DFT results

CdGe2I6 (space group C2/m); SCAN+rVV10; effective mass of electrons: 0.42 m₀
Cs4NaLi3Se4 (space group I-42m); LDA; effective mass of electrons: 0.35 m₀
PbGe4SSe4 (space group R3m); HSE06; effective mass of electrons: 0.24 m₀
Mg2Be2SSe3 (space group P3m1); r²SCAN; effective mass of electrons: 0.26 m₀
CsKPbF6 (space group P312); r²SCAN; effective mass of electrons: 1.34 m₀
B3N2P (space group I-4m2); r²SCAN; effective mass of electrons: 0.43 m₀
Ba2AgAuO4 (space group C2/m); r²SCAN; effective mass of electrons: 0.72 m₀
CdPb4SSe4 (space group I-4m2); r²SCAN; effective mass of electrons: 0.78 m₀
Sr3As2 (space group P-3m1); GGA-PBEsol; effective mass of electrons: 0.42 m₀
Mg2Hg5S7 (space group R3m); r²SCAN; effective mass of electrons: 0.07 m₀
ordered Mg0.5Zn0.5Se (space group R-3m); r²SCAN; effective mass of electrons: 0.24 m₀
Ge3SnO6 (space group R-3); r²SCAN (remark: doubtful); effective mass of electrons: 0.28 m₀
Ca4As2HI (space group R-3m); r²SCAN; effective mass of electrons: 0.58 m₀
Cu2S3 (space group Fdd2); rev-vdW-DF2; effective mass of electrons: 0.52 m₀
CsNa2TlCl4 (space group P2/m); HSE06; effective mass of electrons: 0.63 m₀
Zn4S2SeTe (space group P3m1); BEEF-vdW (remark: doubtful: the gap is so narrow that the bands may be inverted); effective mass of electrons: 0.11 m₀
Ba3Sr3AsP2Br3 (space group Cm); r²SCAN (remark: doubtful); effective mass of electrons: 0.48 m₀
Hg2MgSTe2 (space group Cm); r²SCAN; effective mass of electrons: 0.07 m₀
AcAg2BSeS3 (space group P1); r²SCAN; effective mass of electrons: 0.55 m₀
Ba2Cu2O3 (space group C2/m); AK13; effective mass of electrons: 1.07 m₀
KTaN2 (space group I-42d); r²SCAN (remark: doubtful); effective mass of electrons: 0.63 m₀
Rb2H2SSe (space group Pm); WC; effective mass of electrons: 0.36 m₀
HgInPS (space group R3m); r²SCAN; effective mass of electrons: 0.06 m₀
Ba7SrSi16 (space group Pm); GGA-PBEsol; effective mass of electrons: 0.35 m₀
Hg3PClI2 (space group Pm); HSE06; effective mass of electrons: 0.18 m₀
CuAgB2S4 (space group I-4); GGA-PBEsol; effective mass of electrons: 0.58 m₀
Sc4Ga3N7 (space group R-3m); HSE06; effective mass of electrons: 0.36 m₀
Cs2TaSBr5 (space group I4mm); r²SCAN+rVV10; effective mass of electrons: 1.31 m₀
Al3PAs2 (space group P3m1); HLE17; effective mass of electrons: 0.39 m₀
InSbO3 (space group R3m); LAK; effective mass of electrons: 0.50 m₀
Pb4CdSe2Te3 (space group R3m); GGA-PBEsol (remark: doubtful); effective mass of electrons: 0.16 m₀
Ba2PbGeO6 (space group P2_1); HSE06; effective mass of electrons: 0.56 m₀